Computed values

Q: What does r²SCAN give for intermetallic Sc2Mn3Zn3Cd (Cm)?
A: The mean distance from Zn to its 13 nearest neighbours is 2.862 Å and the mean distance from Cd to its 13 nearest neighbours is 2.885 Å.